## tetragonal MnRh₅In₄ in No. 123
r2SCAN results
mean density of states in a window of roughly ±0.2 eV centred on EF: 0.315 states/eV per atom
degree of spin polarisation around EF: 8.90 %
highest spin magnetic moment among all atomic sites: 4.117 μ_B

## (010) monoclinic Ga₂BP₃ surface in No. 8, 10.9 Å thick
LDA results
E_vac − E_VBM: 5.36 eV

## CoNi₂, (001)-cut slab, roughly 12 Å in thickness, a {111} face of the cubic parent, outermost nickel substituted with copper
r2SCAN results
WF: 4.92 eV

## (110) cubic MoMnAs surface in No. 216, 5.9 Å thick
r2SCAN results
remark: doubtful
net spin moment: 0.45 Bohr magnetons per atom